amorphous Hf76Al16Ti8 oxide
functional: r²SCAN+rVV10
remark: a learned potential made the glass
mean Born charge (Al): 3.07 e
mean Born charge (Hf): 4.98 e
mean Born charge (O): -2.42 e
mean Born charge (Ti): 4.67 e

a-BCH (atomic ratio B:C:H = 78:13:9, ρ = 2.095 g/cm³)
functional: r²SCAN+rVV10
remark: a learned potential made the glass
mean Born charge (B): 0.22 e
mean Born charge (C): -1.16 e
mean Born charge (H): -0.16 e

a-La$_{0.43}$Ga$_{0.37}$Nb$_{0.2}$O$_{1.7}$
functional: r²SCAN+rVV10
remark: a learned potential made the glass
mean Born charge (Ga): 2.93 e
mean Born charge (La): 4.18 e
mean Born charge (Nb): 5.36 e
mean Born charge (O): -2.32 e

a-Al$_{0.8}$Zr$_{0.2}$O$_x$
functional: r²SCAN+rVV10
remark: a learned potential made the glass
mean Born charge (Al): 2.86 e
mean Born charge (O): -2.01 e
mean Born charge (Zr): 4.58 e

a-SiO$_2$-Na$_2$O-CaO-MgO-Al$_2$O$_3$ (molar ratio 55:25:11:8:1)
functional: r²SCAN+rVV10
remark: a learned potential made the glass; the cells have voids
mean Born charge (Al): 2.61 e
mean Born charge (Ca): 2.25 e
mean Born charge (Mg): 1.90 e
mean Born charge (Na): 1.06 e
mean Born charge (O): -1.64 e
mean Born charge (Si): 2.89 e

a-SiGeO$_x$ (Si:Ge = 85:15)
functional: r²SCAN+rVV10
remark: a learned potential made the glass; the cells have voids
mean Born charge (Ge): 3.18 e
mean Born charge (O): -1.61 e
mean Born charge (Si): 3.23 e

amorphous indium zinc oxide (Zn/(In+Zn) = 0.31)
functional: r²SCAN+rVV10
remark: a learned potential made the glass
mean Born charge (In): 3.24 e
mean Born charge (O): -2.16 e
mean Born charge (Zn): 2.14 e

a-Al$_{0.65}$Pb$_{0.25}$Si$_{0.1}$O$_{1.42}$
functional: r²SCAN+rVV10
remark: a learned potential made the glass
mean Born charge (Al): 2.73 e
mean Born charge (O): -1.96 e
mean Born charge (Pb): 2.80 e
mean Born charge (Si): 3.16 e